Simulation summary

CuInSSe (I2<sub>1</sub>2<sub>1</sub>2<sub>1</sub>) by r2SCAN → ΔH<sub>f</sub> -0.60 eV/atom